LAK on r2SCAN geometries gives an O atom (bonded to 3 Ga; 2.79 Å from the defect) at interstitial H (charge -1; as a hydroxyl; nearest metals Ga at 2.6 Å, Ga at 2.6 Å, Ga at 2.7 Å, Ga at 2.8 Å and Ga at 3.0 Å) in amorphous In-Ga oxide (In:Ga = 1:5) (remark: such values missed their lab check; a learned potential made the glass; metals trap two of the electrons, and in HSE06 such forms are almost never as stable as charge +1; includes a lasting rearrangement of the glass) a quadrupole coupling C_Q of ¹⁷O of 5.71 MHz.

r2SCAN on HSE06 geometries predicts that C on Si's site next to Sc on Si's site in 4H-SiC (P63mc) (4H polytype, charge 0, spin 1/2, on the hexagonal site of Si and the quasi-cubic site of Si, about Cs symmetry, nucleus: C with 4 Si at 1.88 Å, 2.9 Å from the atom with the most spin, mean of 2 alike) (remark: in a test radical the isotropic part was over 25% off the all-electron value) has an isotropic ¹³C hyperfine coupling a of 21.3 MHz and an axial ¹³C hyperfine coupling b (A∥ = a + 2b) of 5.31 MHz.

RPBE//r2SCAN+rVV10 predicts that the reaction O-H* + O-V(NMe2)3* → (O)2V(NMe2)2* + HNMe2 (later ligand exchange; following O-H* + V(NMe2)4 → O-V(NMe2)3* + HNMe2; the grafted V is bonded to one O of the surface) on amorphous SiO<sub>2</sub> with 4.1 OH groups per square nanometer (cell cross-section 1.45 nm² parallel to the surface) (remark: not checked against measurements; one patch of a glass that a learned potential made) has a reaction energy (to the separated products) of 0.02 eV, a reaction energy (to the separated products, at the best site found) of -0.30 eV, a reaction energy (to the adsorbed products, before desorption) of 0.23 eV and a desorption energy of the gaseous product of -0.21 eV.

HSE predicts that V_O defect in the interface region of a-HfO<sub>2</sub> on a-Al<sub>2</sub>O<sub>3</sub> (4.1 Å from interface 1 in a-HfO<sub>2</sub>, coordinated by 3 Hf) (remark: one site in one model; this method missed its lab check) has an isotropic Hf-177 hyperfine coupling of the atom with the most spin (charge state -1) of 2.3 MHz.

DD-r2SCAN gives interstitial Se in zinc-blende ZnSe (F-43m) (net spin 1 μB at charge +1 and 0 μB at charge 0) a mass-weighted displacement ΔQ between the charge states (+1/0) of 4.10 amu^½ Å and a largest displacement of an atom between the charge states (+1/0) of 0.31 Å.

TASK on r2SCAN geometries predicts that AlAs (F-43m) with Mg on 1.56% of the Al sites (3.4×10²⁰ cm⁻³) (periodic array of neutral dopants, at the undoped r2SCAN lattice, no spin-orbit coupling) (remark: not checked against measurements) has a shift of the valence band edge on doping (aligned at the host's cores) of 0.058 eV, a spectral weight kept by the valence band edge of 90 %, a share of the valence band edge on Mg of 0.6 %, a shift of the conduction band edge on doping (aligned at the host's cores) of 0.026 eV, a spectral weight kept by the conduction band edge of 99 % and a share of the conduction band edge on Mg of 0.2 %.

r²SCAN gives an O atom (bonded to 1 In, 1 Ga and 1 Zn at 1.84 to 2.17 Å) in amorphous In-Ga-Zn oxide (In:Ga:Zn = 2:1:2) (defect-free, quenched sample 6) (remark: such values missed their lab check; a learned potential made the glass) a quadrupole coupling C_Q of ¹⁷O of 4.74 MHz and a field-gradient asymmetry η of 0.39.

HSE predicts that K at an interstitial site (K<sub>i</sub>) in cubic Al<sub>3</sub>GaP<sub>4</sub> (P-43m) (ordered alloy) has a distance from the K atom to its nearest neighbour, Al (charge +1) of 2.64 Å.

ωB97M-V//ωB97X-D3(BJ) gives the gas-phase dissociative electron attachment e⁻ + Y(NMe2)2(OH) → Y(NMe2)(OH)⁻ + NMe2 (remark: not checked against measurements) a thermochemical threshold energy at 0 K of 2.77 eV.

RPBE on rescaled r2SCAN geometries (VASP) gives Zr substituting for Au at the (111) coherent twin boundary in cubic Au (Fm-3m) (remark: not checked against measurements) a segregation energy (on the site nearest the fault plane, negative if bound) of 0.035 eV and a segregation energy (on the lowest site near the fault, negative if bound) of -0.005 eV.

r²SCAN predicts that a Ga atom (neighbours O at 1.78, 1.84, 1.88 and 2.09 Å; nearest metal Ga at 3.11 Å; 1.68 Å from the defect) at an O vacancy (charge +2; the missing O was bonded to 3 Ga; nearest metals Ga at 1.7 Å, Ga at 2.4 Å, Ga at 2.7 Å, Ga at 2.9 Å and Ga at 3.2 Å) in amorphous Ga-Zn mixed oxide with a molar Ga-to-Zn ratio of 5:1 (remark: not checked against measurements; a learned potential made the glass; without the cell's charged background, about 0.2 eV higher per unit of positive charge; with the core hole its sign may differ) has an initial-state Ga 1s binding-energy shift (relative to its element's mean in the defect-free film) of 0.45 eV and an initial-state Ga 1s binding-energy shift (relative to the same atom without the defect) of 1.04 eV.

r2SCAN ΔSCF gives an O atom (neighbours Zn at 2.16 Å (which has 5 O), In at 2.27 Å (6 O), In at 2.28 Å (5 O), In at 2.28 Å (5 O), In at 2.34 Å (5 O); 2.38 Å from the defect) at an O vacancy holding one H (charge +1; as H on metal; the missing O was bonded to 3 In; nearest metals In at 2.0 Å, In at 2.3 Å, In at 2.4 Å, In at 3.1 Å and In at 3.2 Å) in amorphous In-Zn mixed oxide with a molar In-to-Zn ratio of 2:1 (remark: not checked against measurements; a learned potential made the glass; the structure isn't a minimum in HSE06; without the cell's charged background, about 0.2 eV higher per unit of positive charge) a core-level O 1s binding-energy shift (relative to its element's mean in the defect-free film) of 0.35 eV.

ωB97X-D3(BJ) gives the product complex of the gas-phase reaction Hf(MeCp)2(CH3)2 + Si(NH2)4 → Hf(MeCp)(CH3)2(NH2) + Si(NH2)3(cyclo[C(CH3)CHCHCHCH]) (singlet; second reactant: a molecular model of an amino group; surface modeled: silicon nitride) a Si-C distance (bond that the reaction forms) of 2.01 Å and a Si-C Mayer bond order (bond that the reaction forms) of 0.80.

r²SCAN predicts that a Zn atom (bonded to 4 O; 3.48 Å from the defect) at interstitial H (charge -1; as a hydroxyl; nearest metals Ga at 2.5 Å, Zn at 2.6 Å, Zn at 2.8 Å, Zn at 2.8 Å and Ga at 3.1 Å) in amorphous Ga-Zn mixed oxide with a molar Ga-to-Zn ratio of 1:1 (remark: not checked against measurements; a learned potential made the glass; metals trap two of the electrons; includes a lasting rearrangement of the glass; without the cell's charged background, about 0.2 eV higher per unit of positive charge; with the core hole its sign may differ) has an initial-state Zn 1s binding-energy shift (relative to its element's mean in the defect-free film) of 0.72 eV and an initial-state Zn 1s binding-energy shift (relative to the same atom without the defect) of 0.42 eV.

PBEsol on HSE06 geometries predicts that Ga on Zr's site next to a vacancy of O in monoclinic ZrO2 (P21/c) (charge -2, spin 1/2, on the O site with 3 Zr at a mean 2.09 Å, about C1 symmetry, nucleus: Zr with 7 O at 2.05 to 2.28 Å, 3.38 Å from the atom with the most spin) has a net spin on the atom (in its Voronoi cell) of 0.060 electrons.

rev-vdW-DF2 gives CH<sub>3</sub>CNC(CH)CH<sub>2</sub>* → CH<sub>2</sub>C(CH)N* + CH<sub>3</sub>C* on the Al/Cu-terminated θ-CuAl<sub>2</sub>(101) surface (remark: this method missed its lab check; the surface itself rearranges) an activation barrier from the adsorbed reactant of 0.85 eV.

PBEsol on HSE06 geometries gives a complex of Hf substituting for La and Hf substituting for La (Hf<sub>La</sub>–Hf<sub>La</sub>) in hexagonal La<sub>2</sub>O<sub>3</sub> (P-3m1) (spin-1/2 center with charge +1 and roughly C1 symmetry) (remark: this charge is never the stable one) a net spin on all the Hf atoms of 0.12 electrons, a net spin on all the La atoms of 0.46 electrons and a net spin on all the O atoms of 0.43 electrons.

r2SCAN on HSE06 geometries predicts that a complex of Be substituting for B and a N monovacancy (Be<sub>B</sub>–V<sub>N</sub>) in cubic BN (F-43m) (charge -1, spin 1/2, about Cs symmetry, nucleus: B with 4 N at 1.56 to 1.57 Å, 2.5 Å from the atom with the most spin) (remark: in a test radical the isotropic part was over 25% off the all-electron value) has an isotropic ¹¹B hyperfine coupling a of 13.8 MHz and an axial ¹¹B hyperfine coupling b (A∥ = a + 2b) of 1.22 MHz.

harmonic transition-state theory on RPBE//rev-vdW-DF2 predicts that the reaction Ru(acac)2(CO)2* → Ru(acac)2(CO)* + CO* on Ru(10-15) precovered with 4.1 CH3 per nm² (1.69 nm² cell, acac: acetylacetonate) (remark: any barrier to entering the layer is left out; may be too fast, as any rise to the separated fragments isn't counted) has a log10 of the reaction probability per collision from the gas (300 °C, if the layer doesn't block it) of -22.7.

r²SCAN gives an In atom (bonded to 7 O at 2.15 to 2.46 Å) in amorphous In-Ga mixed oxide with a molar In-to-Ga ratio of 3:1 (melt-quench model no. 7, without defects) (remark: such values missed their lab check, which had only other elements; a learned potential made the glass) a quadrupole coupling C_Q of ¹¹⁵In of 149 MHz and a field-gradient asymmetry η of 0.79.

harmonic transition-state theory on optB88-vdW//rev-vdW-DF2 predicts that the reaction Al(N(CH3)2)(dmap)* → Al(dmap)* + N(CH3)2* on Al/Cu-terminated η2-CuAl(001) (axes b < c < a) (dmap: 1-dimethylamino-2-propoxide) (remark: the same calculation in rev-vdW-DF2 missed its lab check on barriers) has a log10 of the forward rate constant in s⁻¹ (200 °C) of 1.6, a log10 of the forward rate constant in s⁻¹ (300 °C) of 3.8, a log10 of the forward rate constant in s⁻¹ (400 °C) of 5.3 and a log10 of the backward rate constant in s⁻¹ (300 °C, per site at unit coverages) of 6.5.

rev-vdW-DF2 on r2SCAN+rVV10 geometries gives one yttrium atom on free-standing monolayer 1H-MoTe<sub>2</sub> with one molybdenum vacancy (remark: not checked against measurements; leaving the opening costs more) a barrier to pass through the sheet from its deepest site of 4.53 eV.

r2SCAN on r2SCAN+rVV10 geometries predicts that intact adsorbed tBuOH on clean Cu(111) surface (1.14 nm⁻² coverage) has a work function with the adsorbate of 3.69 eV.

ωB97M-V/C-PCM//B3LYP-D4 predicts that cleavage of the Si–C bond in Si(OSiH<sub>3</sub>)<sub>2</sub>(OH)-CH<sub>3</sub>, a molecular model of low-k organosilicate glass, by the NH<sub>2</sub>O⁻ ion in water (1 M etchant, 3 more waters treated explicitly, associative channel) (remark: this method missed its lab check; the change with temperature is unreliable; B3LYP-D4 and ωB97M-V disagree, so the saddle may be misplaced) has a log10 of the Eyring rate per bond in s⁻¹ (80 °C, 1 mol/L of etchant) of -9.3.

r²SCAN gives Re substituting for Nb in amorphous NbN (site average) (remark: not checked against measurements; a learned potential made the glass; sites were chosen for an easy hop of the host's atom) a binding energy to a neighbouring Nb vacancy (positive if they attract) of -0.08 eV, a barrier to hop into a neighbouring Nb vacancy of 1.56 eV and an activation energy of the vacancy hop relative to Nb's own (barrier difference less binding) of 0.22 eV.

CCSD(T)//ωB97X-D3(BJ) gives the gas-phase dissociative electron attachment e⁻ + InMe2(NMe3) → InMe2⁻ + NMe3 (remark: not checked against measurements) a thermochemical threshold energy at 0 K of -0.56 eV.

HSE06 at r2SCAN's lattice predicts that a complex of Zn substituting for Ga and F at an interstitial site (Zn<sub>Ga</sub>–F<sub>i</sub>) in wurtzite GaN (charge -1, Cs symmetry, local vibrational mode: the 3rd highest of 6, mostly of atoms other than the defect's F) (remark: may lie within the host's longitudinal optical band) has a harmonic wavenumber of 753 cm-1.

RPBE + harmonic transition-state theory on rescaled r2SCAN geometries and vibrations predicts that migration of the Br interstitial in cubic ScAl<sub>3</sub> (Pm-3m) (ground state Br on an Al site with the Al atom pushed out, 1 bar each of HBr and H<sub>2</sub>, dilute limit, no compound formation) (remark: not checked against measurements; the small cell strains the saddle, raising its energy) has a log10 of the permeability in atoms/(m s) (100 °C) of -65.1, a log10 of the permeability in atoms/(m s) (400 °C) of -28.5 and a log10 of the permeability in atoms/(m s) (800 °C) of -11.4.

r2SCAN-D4//ωB97X-D3(BJ) gives the intermediate complex on the reactant side of the transition state for the gas-phase insertion RhCl3 + SiF2 → Rh(SiClF2)Cl2 (multiplicity = 1) (remark: not checked against measurements; a ground state's spin is unsure) an enthalpy at 298 K relative to the separated reactants of -53.0 kJ/mol.

PBEsol ΔSCF on r2SCAN geometries predicts that a complex of Na substituting for Mg and Ti substituting for Mg (Na<sub>Mg</sub>–Ti<sub>Mg</sub>) in rocksalt MgO (charge +1, atom: Ti with 6 O at 1.93 to 2.04 Å, part of the defect) (remark: such values missed their lab check, which had only other elements) has a core-level Ti 2p binding-energy shift (relative to Ti on Mg's site at charge +2) of -0.47 eV.

LAK on r2SCAN geometries gives a Ga atom (with a share of the trapped electrons; neighbours O at 1.89, 1.92 and 2.00 Å; nearest metal Zn at 2.60 Å; 1.37 Å from the defect) at an O vacancy holding one H (charge -1; as H on metal; the missing O was bonded to 2 Ga and 1 Zn; nearest metals Ga at 1.4 Å, Zn at 1.9 Å, Ga at 2.3 Å, Ga at 3.0 Å and Zn at 3.4 Å) in InGaZnO<sub>4</sub> in the amorphous state (remark: such values missed their lab check; a learned potential made the glass; it may ionize in a larger cell; metals trap two of the electrons, and in HSE06 such forms are almost never as stable as charge +1) a quadrupole coupling C_Q of ⁷¹Ga of -19.8 MHz and a field-gradient asymmetry η of 0.34.

HSE06+D3(BJ) gives the hydrogen interstitial (H_i) in the vicinity of the monolayer WS<sub>2</sub>/a-HfO<sub>2</sub> interface (0.4 Å deep on the ML WS<sub>2</sub> side of interface 1, +1 charge state bonded to 1 O, -1 charge state bonded to 1 Hf) (remark: one site in one model; this method missed its lab check) an isotropic W-183 hyperfine coupling of the atom with the most spin (charge state 0) of 37.9 MHz.